With harmonic transition-state theory on r²SCAN+rVV10//rev-vdW-DF2, we obtain for the reaction ZrCp2Cl2* → ZrCp2Cl* + Cl* on Al-terminated D023-ZrAl3(110) (remark: the same calculation in rev-vdW-DF2 missed its lab check on barriers; the barrier may be too low, as DFT didn't follow the whole path) a log10 of the rate constant of the forward reaction in s⁻¹ at 200 °C of 7.2, a log10 of the rate constant of the forward reaction in s⁻¹ at 300 °C of 8.0, a log10 of the rate constant of the forward reaction in s⁻¹ at 400 °C of 8.6, a base-10 logarithm of the per-site reverse rate constant in s⁻¹ at 300 °C and unit coverages of 3.9 and a log10 of the reaction probability per incident gas molecule at 300 °C of -0.7.
Calculations on La on Zr's site next to Ti on Hf's site in HfZrO4 (Pc) (polar orthorhombic phase, Hf and Zr in alternate (001) planes, charge -1) with r2SCAN (remark: such values missed their lab check) yield an O 1s XPS binding energy shift from the pristine host (initial-state approximation, one atom 4.2 Å away from the defect center) of -0.32 eV.
With PBEsol at r²SCAN's lattice, we obtain for a defect pair of a native C interstitial and an As dopant on a Si site (Cᵢ–As_Si) in 4H-silicon carbide (4H polytype, charge 0, Cs symmetry, local vibrational mode: the 2nd highest of 2, mostly of atoms other than the defect's C, in a phonon gap) (remark: its lab check passed, but had no case like this) an ω_harm of 706 cm⁻¹.
Calculations on a Si atom (bonded to 2 Cl, and to O of the surface) of intact adsorbed SiCl2 on silicon (100) surface (2×1) whose dimers each carry one hydrogen atom and one OH group, with all the groups on the same side of the row (adsorbed at a surface density of 0.85 × 10¹⁴ per cm²) with r²SCAN ΔSCF on r²SCAN+rVV10 geometries (remark: not checked against measurements; the surface is metastable, as it has a lower form; at best metastable, as a reacted form is lower) yield a silicon 2p3/2 core-electron binding energy shift (ΔCEBE) from Si bonded to 2 Cl in gaseous SiCl₂ of -2.95 eV, an initial-state contribution to the silicon 2p3/2 chemical shift from silicon with 2 bonded chlorine neighbours in SiCl₂ vapour of -1.13 eV and a screening term in ΔEB(Si 2p3/2) relative to Si bound to 2 Cl in SiCl₂(g) of -1.82 eV.
With PBEsol ΔSCF on r²SCAN+rVV10 geometries, we obtain for a surface Cu atom (bonded to O, and to N of the adsorbate; 0.3 Å below the adsorbate-free surface's top heavy atom) beside intact adsorbed SiMe2(NMe2)2 on bare Cu2O(111) (coverage 0.81 per nm²) (remark: its lab check passed, but had no case like this; another termination may be more stable; the surface is metastable, as it has a lower form; less sure for a transition metal in a compound) a Cu 2p3/2 binding energy shift relative to the substrate peak of 0.29 eV.
With RPBE on r²SCAN geometries, we obtain for an excess Y atom in non-crystalline TaC (relaxation started from the biggest holes in the network, averaged over sites) (remark: not checked against measurements; a learned potential made the glass; an estimate, as the glass settled further at some sites; the glass settled further at some sites) an E_sol vs. bulk Y of -0.95 eV.
With harmonic transition-state theory on optB88-vdW//rev-vdW-DF2, we obtain for fluorine transfer from adsorbed SiHF₂ to the Si-terminated HfSi(210) surface (b < c < a setting) to form adsorbed SiHF (remark: the same calculation in rev-vdW-DF2 missed its lab check on barriers) a log10 of the rate constant of the forward reaction in s⁻¹ at 200 °C of 10.3, a log10 of the rate constant of the forward reaction in s⁻¹ at 300 °C of 10.7, a log10 of the rate constant of the forward reaction in s⁻¹ at 400 °C of 11.0 and a base-10 logarithm of the per-site reverse rate constant in s⁻¹ at 300 °C and unit coverages of 8.4.
Calculations on an N atom (in a molecule with no bond to the surface; bonded to 2 C and Hf; one of 4 alike) of intact adsorbed Hf(NEt2)4 on hydroxylated α-Al₂O₃(0001) (15.3 bridging OH/nm²) (adsorbed at a surface density of 0.73 × 10¹⁴ per cm²) with PBEsol ΔSCF on r²SCAN+rVV10 geometries (remark: its lab check passed, but had no case like this) yield a N 1s BE (vs. E_vac of the adsorbate-free surface, one-point calibration to experiment) of 402.05 eV.
With LAK on r²SCAN geometries, we obtain for an In atom (bonded to 5 O at 2.07 to 2.23 Å) in amorphous In-Ga-Zn oxide (In:Ga:Zn = 3:2:1) (defect-free, quenched sample 3) (remark: such values missed their lab check, which had only other elements; a learned potential made the glass) a ¹¹⁵In nuclear quadrupole coupling constant (C_Q) of 262 MHz.
With RPBE ΔSCF on r²SCAN+rVV10 geometries, we obtain for a surface Ti atom (bonded to 5 N, and to N of the adsorbate; 0.2 Å above the adsorbate-free surface's top heavy atom) beside the adsorbed product of the step Zr(NMe2)4 → Zr(NMe2)3* + NMe2* on clean (100) surface of TiN (adsorbed at a surface density of 0.86 × 10¹⁴ per cm²) (remark: its lab check passed, but had no case like this; the program warned about the relaxation's electronic state; the product may have lower forms) a Ti 2p3/2 binding energy shift relative to the substrate peak of 0.43 eV.
Calculations on C on O's site next to Ge on Si's site in alpha-quartz SiO2 (P3221) (in its lowest form at each charge) with r2SCAN (remark: not checked against measurements) yield an algebraically smallest eigenvalue of Pij, the elastic dipole tensor, in the -2 charge state with EF at the valence-band edge (positive if the crystal expands) of -2.1 eV, a middle principal elastic dipole moment at charge -2, Fermi level at VBM (sign convention: positive expands the crystal) of 2.5 eV and a highest principal component of the elastic dipole tensor, P_max (charge state -2, Fermi level at the valence band maximum, positive for expansion of the host) of 7.0 eV.
Calculations on the reaction SnCl3* + H* → SnCl2* + HCl(g) (elimination from an adsorbed fragment; the group's Cl leaves with the other site's H, and its Sn atom bonds to that site) at two bonded surface atoms (Ge-SnCl3 and Ge-H) on Si(110) with all other surface sites terminated by H (in-plane supercell area of 1.25 nm²) with RPBE//r²SCAN+rVV10 (remark: not checked against measurements) yield a reaction energy to the separated products of 1.45 eV, an E_adsorbed products − E_reactants, before desorption of 1.52 eV and an energy cost of releasing the product molecule from the surface into the gas phase of -0.07 eV.